{"compound": "monoclinic GaV₂O₆", "space_group": "Cm", "method": "spin-polarised G0W0@HSE06 (with r²SCAN+U's spin-orbit coupling added)", "energy separation between spin-up and spin-down conduction band minima from one-shot GW on HSE06 with spin-orbit interaction [eV]": 0.03, "HSE06+G0W0 band gap with spin-orbit coupling [eV]": 2.19, "onset of unoccupied d states measured from EC (G0W0+SOC, HSE06 starting point) [eV]": 0.00}
{"compound": "FeV(BO3)2", "space_group": "P21/c", "method": "spin-polarised G0W0@HSE06 (with PBEsol+U's spin-orbit coupling added)", "energy separation between spin-up and spin-down conduction band minima from one-shot GW on HSE06 with spin-orbit interaction [eV]": 0.00, "HSE06+G0W0 band gap with spin-orbit coupling [eV]": 3.40, "onset of unoccupied d states measured from EC (G0W0+SOC, HSE06 starting point) [eV]": 0.00}
{"compound": "NiN2O2F4", "space_group": "Pnnm", "method": "spin-polarised G0W0@HSE06 (with r²SCAN+U's spin-orbit coupling added)", "energy separation between spin-up and spin-down conduction band minima from one-shot GW on HSE06 with spin-orbit interaction [eV]": 0.04, "HSE06+G0W0 band gap with spin-orbit coupling [eV]": 3.73, "onset of unoccupied d states measured from EC (G0W0+SOC, HSE06 starting point) [eV]": 4.39}
{"compound": "monoclinic Cu₂NiO₄", "space_group": "C2/c", "method": "spin-polarised G0W0@HSE06 (with r²SCAN+U's spin-orbit coupling added)", "energy separation between spin-up and spin-down conduction band minima from one-shot GW on HSE06 with spin-orbit interaction [eV]": 0.00, "HSE06+G0W0 band gap with spin-orbit coupling [eV]": 1.77, "onset of unoccupied d states measured from EC (G0W0+SOC, HSE06 starting point) [eV]": 0.00}
{"compound": "ZnVO3", "space_group": "C2/c", "method": "spin-polarised G0W0@HSE06 (with r²SCAN+U's spin-orbit coupling added)", "energy separation between spin-up and spin-down conduction band minima from one-shot GW on HSE06 with spin-orbit interaction [eV]": 0.50, "HSE06+G0W0 band gap with spin-orbit coupling [eV]": 2.12, "onset of unoccupied d states measured from EC (G0W0+SOC, HSE06 starting point) [eV]": 0.00}
{"compound": "rhombohedral LiCuO₂", "space_group": "R3̄m", "method": "spin-polarised G0W0@HSE06 (with r²SCAN+U's spin-orbit coupling added)", "energy separation between spin-up and spin-down conduction band minima from one-shot GW on HSE06 with spin-orbit interaction [eV]": 0.00, "HSE06+G0W0 band gap with spin-orbit coupling [eV]": 3.00, "onset of unoccupied d states measured from EC (G0W0+SOC, HSE06 starting point) [eV]": 0.00}
{"compound": "Fe3MoO6", "space_group": "R3", "method": "spin-polarised G0W0@HSE06 (with PBEsol+U's spin-orbit coupling added)", "energy separation between spin-up and spin-down conduction band minima from one-shot GW on HSE06 with spin-orbit interaction [eV]": 0.00, "HSE06+G0W0 band gap with spin-orbit coupling [eV]": 1.67, "onset of unoccupied d states measured from EC (G0W0+SOC, HSE06 starting point) [eV]": 0.00}
{"compound": "SrCuO2", "space_group": "Cmcm", "method": "spin-polarised G0W0@HSE06 (with r²SCAN+U's spin-orbit coupling added)", "energy separation between spin-up and spin-down conduction band minima from one-shot GW on HSE06 with spin-orbit interaction [eV]": 0.00, "HSE06+G0W0 band gap with spin-orbit coupling [eV]": 4.42, "onset of unoccupied d states measured from EC (G0W0+SOC, HSE06 starting point) [eV]": 0.00}